Computed values

Calculations on La2Ga3Si2 (C2/m) with r²SCAN yield an imaginary dielectric function ε2 (interband only) at 3 eV of 16 and an imaginary dielectric function ε2 (interband only) at 5 eV of 8.3.
Calculations on VNbGeC (P-3m1, #164) with r²SCAN yield an imaginary dielectric function ε2 (interband only) at 3 eV of 16 and an imaginary dielectric function ε2 (interband only) at 5 eV of 14.
With r²SCAN, we obtain for Mg₁₆GaAl₁₂ intermetallic (I-43m, #217) an imaginary dielectric function ε2 (interband only) at 3 eV of 6.6 and an imaginary dielectric function ε2 (interband only) at 5 eV of 1.2.
Calculations on SrAgAuZn (R3m) with r²SCAN yield an imaginary dielectric function ε2 (interband only) at 0.5 eV of 67, an imaginary dielectric function ε2 (interband only) at 0.75 eV of 50, an imaginary dielectric function ε2 (interband only) at 1 eV of 26, an imaginary dielectric function ε2 (interband only) at 1.25 eV of 18, an imaginary dielectric function ε2 (interband only) at 1.5 eV of 11 and an imaginary dielectric function ε2 (interband only) at 2 eV of 6.1.
Calculations on La₄IrIn₃ intermetallic (P4/mmm, #123) with r²SCAN yield an imaginary dielectric function ε2 (interband only) at 0.5 eV of 64, an imaginary dielectric function ε2 (interband only) at 0.75 eV of 47, an imaginary dielectric function ε2 (interband only) at 1 eV of 33, an imaginary dielectric function ε2 (interband only) at 1.25 eV of 24, an imaginary dielectric function ε2 (interband only) at 1.5 eV of 22 and an imaginary dielectric function ε2 (interband only) at 2 eV of 21.
With r²SCAN, we obtain for LaOs4Sb12 (Im-3) an imaginary dielectric function ε2 (interband only) at 0.5 eV of 8.2, an imaginary dielectric function ε2 (interband only) at 0.75 eV of 2.0, an imaginary dielectric function ε2 (interband only) at 1 eV of 3.0, an imaginary dielectric function ε2 (interband only) at 1.25 eV of 4.9, an imaginary dielectric function ε2 (interband only) at 1.5 eV of 18 and an imaginary dielectric function ε2 (interband only) at 2 eV of 18.
Calculations on mercury selenide (P4₂/mnm, #136) with r2SCAN+rVV10 yield an imaginary dielectric function ε2 (interband only) at 0.5 eV of 4.3, an imaginary dielectric function ε2 (interband only) at 0.75 eV of 4.0, an imaginary dielectric function ε2 (interband only) at 1 eV of 3.7, an imaginary dielectric function ε2 (interband only) at 1.25 eV of 3.5, an imaginary dielectric function ε2 (interband only) at 1.5 eV of 3.5 and an imaginary dielectric function ε2 (interband only) at 2 eV of 4.1.
With r²SCAN, we obtain for barium palladium arsenide (BaPd₅As₃) (Cmcm, #63) an imaginary dielectric function ε2 (interband only) at 0.5 eV of 62, an imaginary dielectric function ε2 (interband only) at 0.75 eV of 44, an imaginary dielectric function ε2 (interband only) at 1 eV of 34, an imaginary dielectric function ε2 (interband only) at 1.25 eV of 29, an imaginary dielectric function ε2 (interband only) at 1.5 eV of 21 and an imaginary dielectric function ε2 (interband only) at 2 eV of 18.
Calculations on silver mercury indium sulfide (AgHg₂InS₄) (Cm, #8) with r2SCAN+rVV10 yield an imaginary dielectric function ε2 (interband only) at 3 eV of 3.9 and an imaginary dielectric function ε2 (interband only) at 5 eV of 5.4.
Calculations on MgAg₂Au intermetallic (F-43m, #216) with r²SCAN yield an imaginary dielectric function ε2 (interband only) at 0.5 eV of 64, an imaginary dielectric function ε2 (interband only) at 0.75 eV of 48, an imaginary dielectric function ε2 (interband only) at 1 eV of 16, an imaginary dielectric function ε2 (interband only) at 1.25 eV of 7.3, an imaginary dielectric function ε2 (interband only) at 1.5 eV of 4.0 and an imaginary dielectric function ε2 (interband only) at 2 eV of 2.0.
Calculations on Zr4Sb2AsP (P-3m1) with r²SCAN yield an imaginary dielectric function ε2 (interband only) at 0.5 eV of 56, an imaginary dielectric function ε2 (interband only) at 0.75 eV of 40, an imaginary dielectric function ε2 (interband only) at 1 eV of 32, an imaginary dielectric function ε2 (interband only) at 1.25 eV of 28, an imaginary dielectric function ε2 (interband only) at 1.5 eV of 22 and an imaginary dielectric function ε2 (interband only) at 2 eV of 16.
Calculations on Ag6Ga2Al (P-1) with r²SCAN yield an imaginary dielectric function ε2 (interband only) at 3 eV of 8.4 and an imaginary dielectric function ε2 (interband only) at 5 eV of 3.7.
With r²SCAN, we obtain for MgZrPdCu intermetallic (F-43m, #216) an imaginary dielectric function ε2 (interband only) at 3 eV of 9.1 and an imaginary dielectric function ε2 (interband only) at 5 eV of 9.8.
Calculations on MgAu₂Zn intermetallic (P6₃/mmc, #194) with r²SCAN yield an imaginary dielectric function ε2 (interband only) at 0.5 eV of 85, an imaginary dielectric function ε2 (interband only) at 0.75 eV of 45, an imaginary dielectric function ε2 (interband only) at 1 eV of 21, an imaginary dielectric function ε2 (interband only) at 1.25 eV of 16, an imaginary dielectric function ε2 (interband only) at 1.5 eV of 12 and an imaginary dielectric function ε2 (interband only) at 2 eV of 5.5.
With r²SCAN, we obtain for Ca2MgSn (Fm-3m) an imaginary dielectric function ε2 (interband only) at 3 eV of 11 and an imaginary dielectric function ε2 (interband only) at 5 eV of 4.3.
Calculations on yttrium rhodium boride (YRh₄B) (P6/mmm, #191) with r²SCAN yield an imaginary dielectric function ε2 (interband only) at 3 eV of 15 and an imaginary dielectric function ε2 (interband only) at 5 eV of 6.3.
Calculations on zirconium nitride (Zr₈N₇) (C2/m, #12) with r²SCAN yield an imaginary dielectric function ε2 (interband only) at 0.5 eV of 105, an imaginary dielectric function ε2 (interband only) at 0.75 eV of 76, an imaginary dielectric function ε2 (interband only) at 1 eV of 57, an imaginary dielectric function ε2 (interband only) at 1.25 eV of 45, an imaginary dielectric function ε2 (interband only) at 1.5 eV of 30 and an imaginary dielectric function ε2 (interband only) at 2 eV of 14.
With r²SCAN, we obtain for Sc₆RhSn₂ intermetallic (P-62m, #189) an imaginary dielectric function ε2 (interband only) at 3 eV of 12 and an imaginary dielectric function ε2 (interband only) at 5 eV of 8.6.
With r²SCAN, we obtain for yttrium rhodium sulfide (Y₄RhS₃) (Cmmm, #65) an imaginary dielectric function ε2 (interband only) at 0.5 eV of 47, an imaginary dielectric function ε2 (interband only) at 0.75 eV of 28, an imaginary dielectric function ε2 (interband only) at 1 eV of 14, an imaginary dielectric function ε2 (interband only) at 1.25 eV of 8.7, an imaginary dielectric function ε2 (interband only) at 1.5 eV of 5.9 and an imaginary dielectric function ε2 (interband only) at 2 eV of 5.5.
With r²SCAN, we obtain for V₃W₁₃ intermetallic (Amm2, #38) an imaginary dielectric function ε2 (interband only) at 3 eV of 21 and an imaginary dielectric function ε2 (interband only) at 5 eV of 22.
With r²SCAN, we obtain for Ag₂ZnGa intermetallic (P4/mmm, #123) an imaginary dielectric function ε2 (interband only) at 0.5 eV of 36, an imaginary dielectric function ε2 (interband only) at 0.75 eV of 43, an imaginary dielectric function ε2 (interband only) at 1 eV of 37, an imaginary dielectric function ε2 (interband only) at 1.25 eV of 35, an imaginary dielectric function ε2 (interband only) at 1.5 eV of 28 and an imaginary dielectric function ε2 (interband only) at 2 eV of 20.
With r²SCAN, we obtain for ScMg₂Au₃ intermetallic (P-3m1, #164) an imaginary dielectric function ε2 (interband only) at 3 eV of 8.0 and an imaginary dielectric function ε2 (interband only) at 5 eV of 4.7.
Calculations on strontium calcium silicide (SrCaSi₃) (Cmcm, #63) with r²SCAN yield an imaginary dielectric function ε2 (interband only) at 0.5 eV of 40, an imaginary dielectric function ε2 (interband only) at 0.75 eV of 32, an imaginary dielectric function ε2 (interband only) at 1 eV of 26, an imaginary dielectric function ε2 (interband only) at 1.25 eV of 20, an imaginary dielectric function ε2 (interband only) at 1.5 eV of 12 and an imaginary dielectric function ε2 (interband only) at 2 eV of 4.5.
Calculations on AgInGa₆ intermetallic (Pmm2, #25) with r²SCAN yield an imaginary dielectric function ε2 (interband only) at 0.5 eV of 132, an imaginary dielectric function ε2 (interband only) at 0.75 eV of 81, an imaginary dielectric function ε2 (interband only) at 1 eV of 70, an imaginary dielectric function ε2 (interband only) at 1.25 eV of 54, an imaginary dielectric function ε2 (interband only) at 1.5 eV of 44 and an imaginary dielectric function ε2 (interband only) at 2 eV of 35.